Calculated properties

α-HIO3 / HSE06+D3 / magnetization M 0.00 Bohr magnetons per atom
Pb3GeO5 [P21] / r²SCAN / density 8.28 g/cm^3 / energy above the convex hull of competing phases -3 meV/atom / cohesive energy 4.42 eV per atom
barium selenide BaSe3 [P-421m] / a fit to the RPA's screening (on r²SCAN's bands) / range-separation parameter μ 1.22 Å⁻¹
pseudobrookite-type FeTi2O5 / harmonic phonons (r²SCAN+U, with PBEsol+U's Born charges) / softest zone-centre optic mode frequency (r²SCAN+U, negative when imaginary) 101 cm^-1 / average vibrational frequency from r2SCAN with a Hubbard U correction 372.8 cm^-1 / vibrational zero-point energy at the r2SCAN+U level 69.3 meV/atom / top of the r²SCAN+U phonon spectrum 843 cm^-1
barium tantalum oxide Ba2Ta5O9 [P4/mmm] / G₀W₀@r²SCAN / G0W0 band narrowing at the Fermi level (r2SCAN starting point) -1 % / occupied quasiparticle bandwidth from one-shot GW on r2SCAN 10.16 eV / Fermi-level renormalisation factor Z from single-shot GW on r²SCAN 0.669
La2SbS5 [Pbam], temperature: 300 / HSE / c-axis κ_l at T = 300 K obtained by solving the BTE at the HSE06 level 2.48 W m-1 K-1
monoclinic AlNbO4 / r²SCAN with the gap of HSE06, with independent particles / n_max at 450 nm 2.10
bismuth telluride Bi10Te3 [R-3m] / r²SCAN (remark: only rough, in a semimetal) / ratio of the two largest principal plasma energies (smaller/larger) 1